DFT results

[DD-PBE0 on HSE06 geometries] wurtzite AlN in P63mc, Mo on Al's site, charge 0, spin 1/2, about Cs symmetry, nucleus: Al with 4 N at 1.88 to 1.89 Å, 3.13 Å from the atom with the most spin, mean of 2 alike (remark: the ground state is unsure): ²⁷Al nuclear quadrupole coupling constant (NQCC) = -2.11 MHz, N↑ − N↓ in the atom's Voronoi cell = 0.004 electrons
[r2SCAN on HSE06 geometries] α-Al2O3, Si–Cl defect pair (Si_Al–Cl_O), charge -1, spin 1/2, about C1 symmetry, nucleus: Al with 5 O at 1.80 to 1.99 Å and 1 Cl at 2.13 Å, 4.49 Å from the atom with the most spin: ²⁷Al nuclear quadrupole coupling constant (NQCC) = -4.72 MHz, N↑ − N↓ in the atom's Voronoi cell = 0.010 electrons
[DD-PBE0 on HSE06 geometries] hexagonal La2O3 in P-3m1, Al on La's site next to a vacancy of O, charge +1, spin 1/2, on the O site with 6 La at a mean 2.73 Å, about Cs symmetry, nucleus: Al with 4 O at 1.80 to 1.81 Å, part of the defect, 6.01 Å from the atom with the most spin: ²⁷Al nuclear quadrupole coupling constant (NQCC) = 8.22 MHz, N↑ − N↓ in the atom's Voronoi cell = 0.006 electrons